When triclinic Ir4Pt4Cu5Ni (P1) is calculated with PBEsol+DMFT, the maximum long-time d-shell magnetic moment in the paramagnetic phase is 0.227 Bohr magnetons, the largest instantaneous d-shell magnetic moment is 1.049 Bohr magnetons and the effective mass enhancement is 1.092.

When Ti substituting for Y in LaYRu2Si2 (P4mm) (1 in 4) is calculated with PET-OMat-S (machine-learned potential), the substitution energy is 1.1 eV.